Calculated properties

| compound | symmetry | functional | result |
|---|---|---|---|
| intermetallic HfPt2Cu | #139 | r2SCAN meta-GGA | states at the Fermi level per eV per atom of its element (Hf 5d) 0.61; states at the Fermi level per eV per atom of its element (Pt 5d) 0.14; states at the Fermi level per eV per atom of its element (Cu 3d) 0.097 |
| lithium plutonium selenide LiPuSe2 | #166 | HSE06 hybrid DFT | computed least direct gap 2.20 eV |